* gaseous ScF3: PBE0-D3(BJ) Sc-F distance (centre to ligand) 1.838 Å, intrinsic atomic orbital charge on the central Sc 1.68 e, Bader charge on the central Sc 2.20 e
* gaseous ScF3⁻, doublet, anion of: scandium trifluoride: ωB97X-D3(BJ) Sc-F distance (center to ligand) 1.905 Å, smallest F-Sc-F angle 113 degrees, largest F-Sc-F angle 114 degrees
* gaseous ScFCl2⁺, doublet, cation of: dichlorofluoroscandium: ωB97X-D3(BJ) Sc-F distance 1.764 Å, Sc-Cl distance (center to ligand) 2.342 Å, Cl-Sc-Cl angle 69 degrees, Cl-Sc-F angle 120 degrees